InAgPdHf in F4̄3m, cubic was studied in DFT-PBEsol, where its mean density of states in a window of roughly ±0.4 eV centred on E_F equals 0.392 states/eV per atom. A (100) film of SnNiSc (about 10 Å thick, with In for the outermost Sn) was studied in DFT-HSE06, where its mean density of states in a window of roughly ±0.2 eV centred on E_F equals 0.465 states/eV per atom. Within DFT-r2SCAN, GaNb (0 0 1) in I4₁/amd, tetragonal (19.7 Å film) is found to have a work function of 4.0 eV. Ga₄RhLaSi₂ in P4/mmm, tetragonal was studied in BEEF-vdW, where its mean density of states in a window of roughly ±0.4 eV centred on E_F equals 0.381 states/eV per atom. TiNbCo2Al10 in I4/mmm was studied in PET-OMat-S (machine-learned potential), where its isotropic shear modulus μ (Hill approximation) equals 70.22 GPa, its VRH-averaged elastic modulus E equals 174.1 GPa, its highest Γ-point phonon frequency of the simulation cell equals 395.2 cm⁻¹, its enthalpy of mixing ΔH_mix from the P4/mmm end members NbCoAl₅ and TiCoAl₅ equals -2.864 meV atom⁻¹, its Voigt-Reuss-Hill Poisson ratio ν_VRH equals 0.240 and its longitudinal sound speed in the polycrystalline material equals 7.115 km s⁻¹. A (010) film of AgPd₅Ca₆ (about 15 Å thick ({110} on the underlying cubic axes)) was studied in DFT-HSE06 (remark: doubtful), where its mean density of states in a window of roughly ±0.2 eV centred on E_F equals 0.292 states/eV per atom. Within DFT-PBEsol, La8As4Sb3P in I4/mmm is found to have a formation energy per atom of -1.4 eV per atom. Sn₂CuAuAg₇ in Cm, monoclinic was studied in DFT-r2SCAN, where its V/N equals 18 A^3/atom. Within MS-PBEl, Cr₆ZrGe₆ in P6/mmm, hexagonal is found to have a calculated VBM–CBM gap of 0.0 eV. A neutral vacant O site in a sheet of AlOCl (24-atom cell, from the pure elements) was studied in MACE-MPA-0+D3(BJ) (machine-learned potential), where its energy of formation equals 7.2 eV. InAu₄Ca₅ (1 0 1) in P4/mmm, tetragonal (10.5 Å film) was studied in DFT-HSE06 (remark: doubtful: it includes the strain energy of another functional's geometry), where its surface energy γ equals 0.9 J m-2. Neutral interstitial H in alpha-SrGeP₂O₈ (48-atom cell, from the pure elements) was studied in DFT (LDA) (remark: doubtful: it includes the strain energy of another functional's geometry), where its energy of formation equals 1.6 eV. Within DFT-PBEsol, Hg substituting for In in AuIn in P63/mmc (1 in 16) is found to have a mean density of states in a window of roughly ±0.4 eV centred on E_F of 0.417 states/eV per atom. A neutral Au-on-Pd antisite (site 2 of 2) in Sr8Pd5Au in I-4 (28-atom cell) was studied in DFT-HSE06, where its mean density of states in a window of roughly ±0.4 eV centred on E_F equals 0.439 states/eV per atom. ScLiSi₂O₆ pyroxene (0 0 1) in C2/c, monoclinic (5.0 Å film) was studied in r2SCAN+D3(BJ), where its calculated VBM–CBM gap equals 3.7 eV. Y₂Sr₂O₅ in C2/m, monoclinic was studied in DFT-PBEsol, where its bulk modulus B equals 117 GPa. Within HSE12s, Al₂Co₃Mo₃ (101̄0) in R32, rhombohedral (10.0 Å film) is found to have a calculated VBM–CBM gap of 0.0 eV. Within DFT-r2SCAN, PbFrSb (1 1 0) in C2/m, monoclinic (8.6 Å film) is found to have an electron affinity χ of 3.0 eV. Within DFT-r2SCAN, substitutional Sn on the Ga site in GaTaSc in P4/nmm, tetragonal (1 in 8) is found to have a substitution energy E_sub of 0.1 eV. Within DFT-PBEsol, a sheet of B₂S₂O₉ is found to have a unit-cell edge length a of 4.206 Å, a lattice parameter b of 7.788 Å and a distance between the outermost atomic planes of 7.196 Å. SnPb₄S₄Te (112̄0) in R3m, rhombohedral (6.3 Å film) was studied in HSE03 (remark: doubtful: the cells may differ in a second way, such as a distortion that only some of them made, so their differences needn't come from the stated change), where its electron affinity χ equals 3.8 eV. Substitutional Sb on the Si site (site 2 of 2) in Ti₂Si₂MoC₅ in R3m, rhombohedral (1 in 8) was studied in r2SCAN+D3(BJ)-ATM, where its substitution energy E_sub equals 2.5 eV. The (110) surface of V2MoMn in F-43m (6.2 Å film) was studied in WC, where its mean density of states in a window of roughly ±0.2 eV centred on E_F equals 1.243 states/eV per atom. Heusler GaFe₂Ti (1 1 0) (8.1 Å film) was studied in PBEsol+SOC, where its magnetic moment per atom equals 0.5 Bohr magnetons per atom.